{"formula": "LaAuZnGa2", "sg": "I-4m2", "xc": "r2SCAN", "interband ε_2 averaged over 800–2500 nm": 23}
{"formula": "Ca-Ni-Cu compound Ca6Ni2Cu", "sg": "Immm, orthorhombic", "xc": "r2SCAN", "interband ε_2 averaged over 800–2500 nm": 35}
{"formula": "V-Fe-Rh compound V2Fe3Rh3", "sg": "Pmmm, orthorhombic", "xc": "r2SCAN", "interband ε_2 averaged over 800–2500 nm": 36}
{"formula": "Zr-Ru compound Zr5Ru", "sg": "P4/mmm, tetragonal", "xc": "r2SCAN", "interband ε_2 averaged over 800–2500 nm": 48}
{"formula": "Ru-Al compound RuAl4", "sg": "Cm, monoclinic", "xc": "r2SCAN", "interband ε_2 averaged over 800–2500 nm": 32}
{"formula": "Mn-Pt-Ga compound MnPt6Ga", "sg": "P4/mmm, tetragonal", "xc": "r2SCAN", "interband ε_2 averaged over 800–2500 nm": 34}
{"formula": "Pt3IrTe8", "sg": "C2/m", "xc": "r2SCAN+rVV10", "interband ε_2 averaged over 800–2500 nm": 30}
{"formula": "Y2Pd6Si", "sg": "R-3m", "xc": "r2SCAN", "interband ε_2 averaged over 800–2500 nm": 26}
{"formula": "Hf2ZnGa3", "sg": "Cmmm", "xc": "r2SCAN", "interband ε_2 averaged over 800–2500 nm": 22}
{"formula": "Sc-Zr-Pt-Ga compound ScZrPt4Ga2", "sg": "P-6m2, hexagonal", "xc": "r2SCAN", "interband ε_2 averaged over 800–2500 nm": 26}
{"formula": "Pt-Cu-Au compound Pt9Cu2Au", "sg": "P4/mmm, tetragonal", "xc": "r2SCAN", "interband ε_2 averaged over 800–2500 nm": 61}
{"formula": "Ca2MgSi2 (calcium magnesium silicide)", "sg": "P4/mbm, tetragonal", "xc": "r2SCAN", "interband ε_2 averaged over 800–2500 nm": 13}
{"formula": "Ru2Ba2Ge2C", "sg": "C2/m, monoclinic", "xc": "r2SCAN", "interband ε_2 averaged over 800–2500 nm": 16}
{"formula": "Ni-Cu-Al compound Ni4CuAl5", "sg": "P4/mmm, tetragonal", "xc": "r2SCAN", "interband ε_2 averaged over 800–2500 nm": 11}
{"formula": "RuYAsO", "sg": "P4/nmm, tetragonal", "xc": "r2SCAN", "interband ε_2 averaged over 800–2500 nm": 4.6}
{"formula": "Hf-Mo-Pt compound Hf6MoPt", "sg": "I4/mmm, tetragonal", "xc": "r2SCAN", "interband ε_2 averaged over 800–2500 nm": 42}
{"formula": "La2P3 (lanthanum phosphide)", "sg": "R-3m, rhombohedral", "xc": "r2SCAN", "interband ε_2 averaged over 800–2500 nm": 19}
{"formula": "CaZn2Ge2 (calcium zinc germanide)", "sg": "C2/m, monoclinic", "xc": "r2SCAN", "interband ε_2 averaged over 800–2500 nm": 23}
{"formula": "TaReSi", "sg": "Ima2", "xc": "r2SCAN", "interband ε_2 averaged over 800–2500 nm": 32}
{"formula": "ScTi2GaN (scandium titanium gallium nitride)", "sg": "P4/mmm, tetragonal", "xc": "r2SCAN", "interband ε_2 averaged over 800–2500 nm": 20}
{"formula": "SrAg3Sb2 (strontium silver antimonide)", "sg": "C2/m, monoclinic", "xc": "r2SCAN+rVV10", "interband ε_2 averaged over 800–2500 nm": 10}
{"formula": "Mg-Rh-Pt-Sn compound Mg4RhPtSn2", "sg": "P-6m2, hexagonal", "xc": "r2SCAN", "interband ε_2 averaged over 800–2500 nm": 18}
{"formula": "Hf2NiP (hafnium nickel phosphide)", "sg": "P21/m, monoclinic", "xc": "r2SCAN", "interband ε_2 averaged over 800–2500 nm": 35}
{"formula": "Pt3AuAs8", "sg": "R-3", "xc": "r2SCAN", "interband ε_2 averaged over 800–2500 nm": 9.6}
{"formula": "Sc5Re2C7 (scandium rhenium carbide)", "sg": "Cmmm, orthorhombic", "xc": "r2SCAN", "interband ε_2 averaged over 800–2500 nm": 18}
{"formula": "Ti-In-Al compound Ti5InAl4", "sg": "P4/mmm, tetragonal", "xc": "r2SCAN", "interband ε_2 averaged over 800–2500 nm": 28}
{"formula": "Ta-Mn-Pt compound TaMn2Pt", "sg": "P4/mmm, tetragonal", "xc": "r2SCAN", "interband ε_2 averaged over 800–2500 nm": 31}
{"formula": "TiNb2AuN (titanium niobium gold nitride)", "sg": "P4/mmm, tetragonal", "xc": "r2SCAN", "interband ε_2 averaged over 800–2500 nm": 43}
{"formula": "Ca-Ga-Al compound CaGaAl", "sg": "P63mc, hexagonal", "xc": "r2SCAN", "interband ε_2 averaged over 800–2500 nm": 8.2}
{"formula": "PtBaGe2Si", "sg": "I4mm, tetragonal", "xc": "r2SCAN", "interband ε_2 averaged over 800–2500 nm": 27}
{"formula": "Mo-Rh-Ir compound MoRh2Ir", "sg": "Ama2, orthorhombic", "xc": "r2SCAN", "interband ε_2 averaged over 800–2500 nm": 53}
{"formula": "Pt-Au compound Pt2Au", "sg": "P-3m1, trigonal", "xc": "r2SCAN", "interband ε_2 averaged over 800–2500 nm": 48}